- rupture of the Si–N linkage of Si(NH2)2(OH)–NH2 (a molecular model of silicon nitride) by H3PO4 and H3O⁺ acting together in water, 3 more waters included explicitly, 1 mol dm⁻³ etchant with its components already associated, proceeds associatively: ωB97M-V/SMD//B3LYP-D4 (remark: this method missed its lab check; the change with temperature is unreliable; ωB97M-V's Si-N barriers are far below those from measured etch rates) Gibbs free energy barrier at 80 °C (largest rise from the reactants or any preceding minimum) 38.6 kJ/mol, common logarithm of the transition-state theory (TST) rate per bond per second with 1 molar pre-associated etchant at 80 °C 7.2, Gibbs free energy barrier at 160 °C (largest rise from the reactants or any preceding minimum) 36.7 kJ/mol, common logarithm of the transition-state theory (TST) rate per bond per second with 1 molar pre-associated etchant at 160 °C 8.5
- breaking of the In-O bond in a cluster model of In2O3, In(OH)2(H2O)-OIn(OH)2(H2O), on reaction with Cl⁻ in the aqueous phase, 3 additional explicit water molecules, 1 M etchant, pathway in which the metal first binds the incoming group: ωB97M-V/SMD//B3LYP-D4 (remark: this method missed its lab check; the change with temperature is unreliable; the metal has fewer neighbors than in many solids, so may react far more easily than its film; the metal may hold too few waters; ωB97M-V's barriers on metals are below measured ones; forms with a further bridge, which can be much lower, were left out) Gibbs free energy barrier at 80 °C (largest rise from the reactants or any preceding minimum) 43.7 kJ/mol, log10 of the reaction rate per bond in 1/s from the Eyring equation at 80 °C with 1 M etchant 6.4
- H2PO4⁻-mediated Si–N bond breaking in the Si(NH2)F2-NHSiH3 cluster model of silicon nitride in water, 3 additional explicit water molecules, 1 M etchant, associative mechanism: ωB97M-V/SMD//B3LYP-D4 (remark: this method missed its lab check; the change with temperature is unreliable; probably overstates the barrier, as another protonated group would leave first; ωB97M-V's Si-N barriers are far below those from measured etch rates) Gibbs free energy barrier at 80 °C (largest rise from the reactants or any preceding minimum) 41.0 kJ/mol, log10 of the reaction rate per bond in 1/s from the Eyring equation at 80 °C with 1 M etchant 6.8, Gibbs free energy barrier at 160 °C (largest rise from the reactants or any preceding minimum) 55.0 kJ/mol, log10 of the reaction rate per bond in 1/s from the Eyring equation at 160 °C with 1 M etchant 6.3
- Si(CH3)(OH)2–OSiH3 + H3PO4 (aqueous Si–O cleavage, low-k organosilicate cluster model), without additional explicit water molecules, etchant 1 mol L⁻¹, direct path (no adduct): ωB97M-V/SMD//B3LYP-D4 (remark: this method missed its lab check; the change with temperature is unreliable) Gibbs free energy barrier at 80 °C (largest rise from the reactants or any preceding minimum) 109.5 kJ/mol, log10 of the reaction rate per bond in 1/s from the Eyring equation at 80 °C with 1 M etchant -3.3, Gibbs free energy barrier at 160 °C (largest rise from the reactants or any preceding minimum) 124.7 kJ/mol, log10 of the reaction rate per bond in 1/s from the Eyring equation at 160 °C with 1 M etchant -2.1
- OH⁻-mediated Si–N bond breaking in the Si(NH2)2F-NHSiH3 cluster model of silicon nitride in water, 6 additional explicit water molecules, 1 M etchant, associative mechanism: ωB97M-V/SMD//B3LYP-D4 (remark: this method missed its lab check; the change with temperature is unreliable; ωB97M-V's Si-N barriers are far below those from measured etch rates) Gibbs free energy barrier at 80 °C (largest rise from the reactants or any preceding minimum) 55.5 kJ/mol, log10 of the reaction rate per bond in 1/s from the Eyring equation at 80 °C with 1 M etchant 4.7
- Si–N bond rupture upon HF attack on the silicon nitride model compound Si(NH2)2(OH)-NHSiH3 in aqueous media, no extra explicit waters, [etchant] = 1 mol/L, by an associative mechanism: ωB97M-V/SMD//B3LYP-D4 (remark: this method missed its lab check; the change with temperature is unreliable; probably overstates the barrier, as another protonated group would leave first; ωB97M-V's Si-N barriers are far below those from measured etch rates) Gibbs free energy barrier at 80 °C (largest rise from the reactants or any preceding minimum) 117.1 kJ/mol, log10 of the reaction rate per bond in 1/s from the Eyring equation at 80 °C with 1 M etchant -4.5
- HF-mediated Si–Ge bond scission in the SiGe model cluster Si(GeH3)(OH)2-GeH3 in water, microsolvated with 1 extra H2O, 1 mol·L⁻¹ etchant, associative (via adduct): ωB97M-V/SMD//B3LYP-D4 (remark: this method missed its lab check; the change with temperature is unreliable; ωB97M-V's barriers for Ge and SiGe are far above those from measured etch rates) Gibbs free energy barrier at 80 °C (largest rise from the reactants or any preceding minimum) 88.1 kJ/mol, log10 of the reaction rate per bond in 1/s from the Eyring equation at 80 °C with 1 M etchant -0.2
- the aqueous cleavage of the Si-Si bond of SiH(OSiH3)(SiH3)-SiH3 (a cluster model of silicon's native oxide) by water (helped by NH3), 3 further explicit waters, etchant at 1 mol/L, associative path: ωB97M-V/SMD//B3LYP-D4 (remark: this method missed its lab check; the change with temperature is unreliable) Gibbs free energy barrier at 80 °C (largest rise from the reactants or any preceding minimum) 63.2 kJ/mol, log10 of the reaction rate per bond in 1/s from the Eyring equation at 80 °C with 1 M etchant 3.5
- OH⁻-mediated Si–N bond breaking in the Si(OH)3-NH2 cluster model of silicon nitride in water, 6 additional explicit water molecules, 1 M etchant, associative mechanism: ωB97M-V/SMD//B3LYP-D4 (remark: this method missed its lab check; the change with temperature is unreliable; ωB97M-V's Si-N barriers are far below those from measured etch rates) Gibbs free energy barrier at 80 °C (largest rise from the reactants or any preceding minimum) 49.7 kJ/mol, log10 of the reaction rate per bond in 1/s from the Eyring equation at 80 °C with 1 M etchant 5.5
- aqueous silicon oxynitride etch step in which water breaks the Si-O bond of the model cluster Si(OH)3-OSi(NH2)3 with the help of H3PO4, 3 additional explicit water molecules, 1 M etchant, associative mechanism: ωB97M-V/SMD//B3LYP-D4 (remark: this method missed its lab check; the change with temperature is unreliable) Gibbs free energy barrier at 80 °C (largest rise from the reactants or any preceding minimum) 81.9 kJ/mol, log10 of the reaction rate per bond in 1/s from the Eyring equation at 80 °C with 1 M etchant 0.8, Gibbs free energy barrier at 160 °C (largest rise from the reactants or any preceding minimum) 92.2 kJ/mol, log10 of the reaction rate per bond in 1/s from the Eyring equation at 160 °C with 1 M etchant 1.8
- aqueous cleavage of the Si-C bond of SiF3-CH=CH2 (a cluster model of a low-k film, as made or after a plasma) by water, +3 explicit H2O, pure H2O, associative: ωB97M-V/SMD//B3LYP-D4 (remark: this method missed its lab check; the change with temperature is unreliable) Gibbs free energy barrier at 80 °C (largest rise from the reactants or any preceding minimum) 127.2 kJ/mol, log10 of the Eyring rate constant per bond (s⁻¹) in pure water at 80 °C -6.0, Gibbs free energy barrier at 160 °C (largest rise from the reactants or any preceding minimum) 140.9 kJ/mol, log10 of the Eyring rate constant per bond (s⁻¹) in pure water at 160 °C -4.0
- Si–N bond cleavage in Si(CH3)(NH2)2-NHSiH3 (SiCN cluster model) by OH⁻ and N(CH3)4⁺ in aqueous solution, 3 more waters included explicitly, 1 mol dm⁻³ etchant with its components already associated, proceeds associatively: ωB97M-V/SMD//B3LYP-D4 (remark: this method missed its lab check; the change with temperature is unreliable; ωB97M-V's Si-N barriers are far below those from measured etch rates) Gibbs free energy barrier at 80 °C (largest rise from the reactants or any preceding minimum) 82.9 kJ/mol, common logarithm of the transition-state theory (TST) rate per bond per second with 1 molar pre-associated etchant at 80 °C 0.6
- hydrolytic cleavage of the Si-O linkage of Si(CH2OH)(OH)2-OSiH3 by water, assisted by H3PO4(aq) (cluster model, low-k film or silane monolayer), 3 additional explicit water molecules, 1 M etchant, associative mechanism: ωB97M-V/SMD//B3LYP-D4 (remark: this method missed its lab check; the change with temperature is unreliable) Gibbs free energy barrier at 80 °C (largest rise from the reactants or any preceding minimum) 89.0 kJ/mol, log10 of the reaction rate per bond in 1/s from the Eyring equation at 80 °C with 1 M etchant -0.3, Gibbs free energy barrier at 160 °C (largest rise from the reactants or any preceding minimum) 107.7 kJ/mol, log10 of the reaction rate per bond in 1/s from the Eyring equation at 160 °C with 1 M etchant 0.0
- the aqueous cleavage of the Si-Ge bond of Si(GeH3)(OH)2-GeH3 (a cluster model of SiGe) by HF2⁻, 6 further explicit waters, etchant at 1 mol/L, associative path: ωB97M-V/SMD//B3LYP-D4 (remark: this method missed its lab check; the change with temperature is unreliable; ωB97M-V's barriers for Ge and SiGe are far above those from measured etch rates) Gibbs free energy barrier at 80 °C (largest rise from the reactants or any preceding minimum) 60.2 kJ/mol, log10 of the reaction rate per bond in 1/s from the Eyring equation at 80 °C with 1 M etchant 4.0
- OH⁻-induced splitting of the Ti–O bond in a water-solvated titanium silicate cluster (TiF3-OSi(OH)3), with 3 extra water molecules treated explicitly, 1 mol L⁻¹ etchant, via hydrolysis: ωB97M-V/SMD//B3LYP-D4 (remark: this method missed its lab check; the change with temperature is unreliable; the metal has fewer neighbors than in many solids, so may react far more easily than its film; the metal may hold too few waters; ωB97M-V's barriers on metals are below measured ones; forms with a further bridge, which can be much lower, were left out) Gibbs free energy barrier at 80 °C (largest rise from the reactants or any preceding minimum) 25.7 kJ/mol, log10 of the reaction rate per bond in 1/s from the Eyring equation at 80 °C with 1 M etchant 9.1
- Si-Si bond-breaking attack of HF2⁻(aq) on the SiF3-SiH2F cluster model of silicon, 3 additional explicit water molecules, 1 M etchant, associative mechanism: ωB97M-V/SMD//B3LYP-D4 (remark: this method missed its lab check; the change with temperature is unreliable) Gibbs free energy barrier at 80 °C (largest rise from the reactants or any preceding minimum) 55.9 kJ/mol, log10 of the reaction rate per bond in 1/s from the Eyring equation at 80 °C with 1 M etchant 4.6
- rupture of the Si–N linkage of Si(NHSiH3)2(NH2)–NH2 (a molecular model of silicon nitride) by H3PO4 and H3O⁺ acting together in water, 3 more waters included explicitly, 1 mol dm⁻³ etchant with its components already associated, proceeds associatively: ωB97M-V/SMD//B3LYP-D4 (remark: this method missed its lab check; the change with temperature is unreliable; ωB97M-V's Si-N barriers are far below those from measured etch rates) Gibbs free energy barrier at 80 °C (largest rise from the reactants or any preceding minimum) 23.8 kJ/mol, common logarithm of the transition-state theory (TST) rate per bond per second with 1 molar pre-associated etchant at 80 °C 9.3, Gibbs free energy barrier at 160 °C (largest rise from the reactants or any preceding minimum) 22.4 kJ/mol, common logarithm of the transition-state theory (TST) rate per bond per second with 1 molar pre-associated etchant at 160 °C 10.3
- Si–N bond cleavage in the silicon nitride cluster model Si(NH2)(OH)2-NHSiH3 by two HF molecules in aqueous solution, 3 more waters included explicitly, 1 mol dm⁻³ etchant with its components already associated, proceeds associatively: ωB97M-V/SMD//B3LYP-D4 (remark: this method missed its lab check; the change with temperature is unreliable; probably overstates the barrier, as another protonated group would leave first; ωB97M-V's Si-N barriers are far below those from measured etch rates) Gibbs free energy barrier at 80 °C (largest rise from the reactants or any preceding minimum) 31.3 kJ/mol, common logarithm of the transition-state theory (TST) rate per bond per second with 1 molar pre-associated etchant at 80 °C 8.2
- the aqueous cleavage of the Si-Ge bond of Si(OH)3-Ge(GeH3)3 (a cluster model of SiGe) by HF2⁻, 3 further explicit waters, etchant at 1 mol/L, associative path: ωB97M-V/SMD//B3LYP-D4 (remark: this method missed its lab check; the change with temperature is unreliable; ωB97M-V's barriers for Ge and SiGe are far above those from measured etch rates) Gibbs free energy barrier at 80 °C (largest rise from the reactants or any preceding minimum) 62.1 kJ/mol, log10 of the reaction rate per bond in 1/s from the Eyring equation at 80 °C with 1 M etchant 3.7
- the aqueous cleavage of the Ge-O bond of Ge(OH)3-OGe(OH)3 (a cluster model of GeO2) by HF2⁻, 2 further explicit waters, etchant at 1 mol/L, associative path: ωB97M-V/SMD//B3LYP-D4 (remark: this method missed its lab check; the change with temperature is unreliable) Gibbs free energy barrier at 80 °C (largest rise from the reactants or any preceding minimum) 22.7 kJ/mol, log10 of the reaction rate per bond in 1/s from the Eyring equation at 80 °C with 1 M etchant 9.5
- Si–O bond cleavage in Si(OH)F2-OSi(OH)3 (SiO2 cluster model) by HF with H3PO4 in aqueous solution, 3 more waters included explicitly, 1 mol dm⁻³ etchant with its components already associated, proceeds associatively: ωB97M-V/SMD//B3LYP-D4 (remark: this method missed its lab check; the change with temperature is unreliable) Gibbs free energy barrier at 80 °C (largest rise from the reactants or any preceding minimum) 50.0 kJ/mol, common logarithm of the transition-state theory (TST) rate per bond per second with 1 molar pre-associated etchant at 80 °C 5.5, Gibbs free energy barrier at 160 °C (largest rise from the reactants or any preceding minimum) 68.5 kJ/mol, common logarithm of the transition-state theory (TST) rate per bond per second with 1 molar pre-associated etchant at 160 °C 4.7
- the aqueous cleavage of the Si-H bond of Si(SiH3)3-H (a cluster model of silicon) by HF, 1 further explicit water, etchant at 1 mol/L, direct path with no adduct: ωB97M-V/SMD//B3LYP-D4 (remark: this method missed its lab check; the change with temperature is unreliable) Gibbs free energy barrier at 80 °C (largest rise from the reactants or any preceding minimum) 161.3 kJ/mol, log10 of the reaction rate per bond in 1/s from the Eyring equation at 80 °C with 1 M etchant -11.0
- HF-mediated Si–Ge bond scission in the SiGe model cluster Si(OH)2F-GeH3 in water, 3 additional explicit water molecules, 1 M etchant, associative mechanism: ωB97M-V/SMD//B3LYP-D4 (remark: this method missed its lab check; the change with temperature is unreliable; ωB97M-V's barriers for Ge and SiGe are far above those from measured etch rates) Gibbs free energy barrier at 80 °C (largest rise from the reactants or any preceding minimum) 67.2 kJ/mol, log10 of the reaction rate per bond in 1/s from the Eyring equation at 80 °C with 1 M etchant 2.9
- the aqueous oxidation of the Si-Si bond of SiH2(SiH3)-SiH3 (a cluster model of silicon) by HO2⁻, 6 further explicit waters, etchant at 1 mol/L, multistep oxidation: ωB97M-V/SMD//B3LYP-D4 (remark: this method missed its lab check; the change with temperature is unreliable) Gibbs free energy barrier at 80 °C (largest rise from the reactants or any preceding minimum) 67.1 kJ/mol, log10 of the reaction rate per bond in 1/s from the Eyring equation at 80 °C with 1 M etchant 2.9
- wet-etch step hydrolysing the Ge-H bond of Ge(SiH3)3-H (SiGe cluster model) with water and assisting NH3, explicit solvation by 3 extra waters, 1 molar etchant, direct channel, not via an adduct: ωB97M-V/SMD//B3LYP-D4 (remark: this method missed its lab check; the change with temperature is unreliable; ωB97M-V's barriers for Ge and SiGe are far above those from measured etch rates) Gibbs free energy barrier at 80 °C (largest rise from the reactants or any preceding minimum) 157.6 kJ/mol, log10 of the reaction rate per bond in 1/s from the Eyring equation at 80 °C with 1 M etchant -10.4
- Si-C bond oxidation by H2SO5(aq) (low-k organosilicate, cluster model Si(OH)2F-CH3), 3 extra waters included explicitly, relative to the preassociated etchant at 1 M, multistep oxidation path: ωB97M-V/SMD//B3LYP-D4 (remark: this method missed its lab check; the change with temperature is unreliable; probably too high, as this functional overestimates saddles with a long O-O bond) Gibbs free energy barrier at 80 °C (largest rise from the reactants or any preceding minimum) 157.8 kJ/mol, common logarithm of the transition-state theory (TST) rate per bond per second with 1 molar pre-associated etchant at 80 °C -10.5, Gibbs free energy barrier at 130 °C (largest rise from the reactants or any preceding minimum) 167.7 kJ/mol, common logarithm of the transition-state theory (TST) rate per bond per second with 1 molar pre-associated etchant at 130 °C -8.8
- wet-etch step hydrolysing the Si-H bond of SiH2(GeH3)-H (SiGe cluster model) with water and assisting NH3, 3 additional explicit water molecules, 1 M etchant, associative mechanism: ωB97M-V/SMD//B3LYP-D4 (remark: this method missed its lab check; the change with temperature is unreliable) Gibbs free energy barrier at 80 °C (largest rise from the reactants or any preceding minimum) 107.6 kJ/mol, log10 of the reaction rate per bond in 1/s from the Eyring equation at 80 °C with 1 M etchant -3.0
- the aqueous cleavage of the Si-B bond of SiH2(OH)-BH3⁻ (a cluster model of boron-doped silicon) by HF with H3O⁺, 3 further explicit waters, etchant at 1 mol/L, its parts already together, direct path with no adduct: ωB97M-V/SMD//B3LYP-D4 (remark: this method missed its lab check; the change with temperature is unreliable) Gibbs free energy barrier at 80 °C (largest rise from the reactants or any preceding minimum) 75.4 kJ/mol, common logarithm of the transition-state theory (TST) rate per bond per second with 1 molar pre-associated etchant at 80 °C 1.7
- the aqueous cleavage of the Mo-O bond of MoO2(OH)-OMoO2OH (a cluster model of MoO3) by acid hydrolysis with H3O⁺, 3 further explicit waters, etchant at 1 mol/L, hydrolysis: ωB97M-V/SMD//B3LYP-D4 (remark: this method missed its lab check; the change with temperature is unreliable; the metal has fewer neighbors than in many solids, so may react far more easily than its film; the metal may hold too few waters; ωB97M-V's barriers on metals are below measured ones; forms with a further bridge, which can be much lower, were left out) Gibbs free energy barrier at 80 °C (largest rise from the reactants or any preceding minimum) 60.1 kJ/mol, log10 of the reaction rate per bond in 1/s from the Eyring equation at 80 °C with 1 M etchant 4.0, Gibbs free energy barrier at 160 °C (largest rise from the reactants or any preceding minimum) 77.2 kJ/mol, log10 of the reaction rate per bond in 1/s from the Eyring equation at 160 °C with 1 M etchant 3.6
- the aqueous cleavage of the Sn-O bond of SnF3-OSi(OH)3 (a cluster model of a silicate of Sn) by H3PO4, 3 further explicit waters, etchant at 1 mol/L, a path on which the metal first binds the new group: ωB97M-V/SMD//B3LYP-D4 (remark: this method missed its lab check; the change with temperature is unreliable; the metal has fewer neighbors than in many solids, so may react far more easily than its film; the metal may hold too few waters; ωB97M-V's barriers on metals are below measured ones; forms with a further bridge, which can be much lower, were left out) Gibbs free energy barrier at 80 °C (largest rise from the reactants or any preceding minimum) 59.1 kJ/mol, log10 of the reaction rate per bond in 1/s from the Eyring equation at 80 °C with 1 M etchant 4.1, Gibbs free energy barrier at 160 °C (largest rise from the reactants or any preceding minimum) 60.5 kJ/mol, log10 of the reaction rate per bond in 1/s from the Eyring equation at 160 °C with 1 M etchant 5.7
- Si–Ge oxidation by H2SO5(aq) in SiGe modeled as the Si(GeH3)3-GeH3 cluster, +3 explicit H2O, [preassociated etchant] = 1 M, one-step oxidation: ωB97M-V/SMD//B3LYP-D4 (remark: this method missed its lab check; the change with temperature is unreliable; probably too high, as this functional overestimates saddles with a long O-O bond; ωB97M-V's barriers for Ge and SiGe are far above those from measured etch rates) Gibbs free energy barrier at 80 °C (largest rise from the reactants or any preceding minimum) 149.9 kJ/mol, common logarithm of the transition-state theory (TST) rate per bond per second with 1 molar pre-associated etchant at 80 °C -9.3, Gibbs free energy barrier at 130 °C (largest rise from the reactants or any preceding minimum) 158.6 kJ/mol, common logarithm of the transition-state theory (TST) rate per bond per second with 1 molar pre-associated etchant at 130 °C -7.6
- the aqueous cleavage of the Si-O bond of SiF3-OSiH3 (a cluster model of SiO2) by H3PO4, 6 further explicit waters, etchant at 1 mol/L, associative path: ωB97M-V/SMD//B3LYP-D4 (remark: this method missed its lab check; the change with temperature is unreliable) Gibbs free energy barrier at 80 °C (largest rise from the reactants or any preceding minimum) 54.4 kJ/mol, log10 of the reaction rate per bond in 1/s from the Eyring equation at 80 °C with 1 M etchant 4.8, Gibbs free energy barrier at 160 °C (largest rise from the reactants or any preceding minimum) 72.3 kJ/mol, log10 of the reaction rate per bond in 1/s from the Eyring equation at 160 °C with 1 M etchant 4.2